Simulation summary

[r2SCAN+rVV10] hydroxylated α-cristobalite SiO₂(101) (single silanols, 4.9 OH/nm²), band of the rock of CH3 bonded to two Al (the lower in wavenumber of 2 such; one mode per cell) at the reacting site after the step O-SiMe3* + Al2Me6 → O-Al2Me5* + SiMe4 (earlier: SiMe3(NMe2) binds at O-H and loses NMe2 as HNMe2), A_cell = 1.6 nm² (remark: not checked against measurements; the product may have lower forms): infrared band strength per cell for out-of-plane polarisation = 9.1 km/mol